NaInO2 (space group I-42d); DFT-PBEsol (remark: doubtful: it relaxed to a cell whose proportions differ from the given one's by over 8%); calculated band gap: 1.5 eV; vs experimental value: NaInO2 (layered structure): band gap 3.9 eV
LaSI (space group R-3m); rev-vdW-DF2; energy of formation: -2.2 eV/atom
LaTaN$_{2}$Se (space group P4mm); DFT (r2SCAN); mean electron mass: 0.45 m_e
MnAl$_{2}$ (space group P6/mmm); LDA+SOC (remark: not the ground state); density of states within about 0.2 eV of the Fermi level: 0.853 states/eV per atom; largest spin moment on one atom: 1.970 μB; largest orbital moment on one atom, in size: 0.005 μB
rutile NbO2 (space group P42/mnm), at 2.5 GPa; rev-vdW-DF2 (remark: without LO-TO splitting); top optical phonon: 669 cm-1
Na$_{2}$AgCl$_{3}$ (space group I4/mmm); AM05; volume: 22 Å³/atom
RhSn (space group P63/mmc), on the lattice of RhBi; DFT (LDA); calculated band gap: 0.0 eV
PtIn$_{2}$ (space group I4/mcm); vdW-DF-cx; energy of formation: -0.4 eV/atom
Ag$_{4}$SnGe (space group P1); DFT (r2SCAN); density of states within about 0.4 eV of the Fermi level: 0.314 states/eV per atom; highest zone-centre vibration of the computed cell: 137.2 cm⁻¹; energy of mixing from Ag2Sn and Ag2Ge in the C2/m structure: -2.026 meV/atom
CoPt$_{2}$Ni (space group P4/mmm); DFT-PBEsol; density of states within about 0.2 eV of the Fermi level: 1.251 states/eV per atom; mean Fermi velocity: 3.170 10⁵ m/s; spin polarisation near the Fermi level: -62.99 %; largest spin moment on one atom: 1.915 μB
Ti$_{4}$TaNbMo$_{6}$ (space group Cm); DFT-PBEsol; density of states within about 0.4 eV of the Fermi level: 0.919 states/eV per atom; shear modulus (Hill average): 67.82 GPa; Young's modulus (Hill average): 183.1 GPa; highest zone-centre vibration of the computed cell: 283.1 cm⁻¹; energy of mixing from Ti2NbMo3 and Ti2TaMo3 in the Amm2 structure: 0.252 meV/atom; Poisson's ratio (Hill average): 0.350
Ba$_{3}$Sc$_{2}$ZrSO$_{8}$ (space group C2/m); hybrid DFT (HSE06); density of states within about 0.4 eV of the Fermi level: 0.203 states/eV per atom